## nitrogen in place of oxygen plus added hydrogen close to where amorphous Al₂O₃ meets the (001) surface of bixbyite-phase In₂O₃, at a depth of 7.2 Å from interface 1 in bixbyite In₂O₃
HISS results
remark: one site in one model; a metastable level in HSE06; the passivant doesn't stay bonded at the defect; the same calculation in HSE06 missed its lab check
EV-referenced ε(+3/+2) of bixbyite In₂O₃: 2.15 eV
EV-referenced ε(+2/+1) of bixbyite In₂O₃: 1.56 eV
EV-referenced ε(+1/0) of bixbyite In₂O₃: 1.46 eV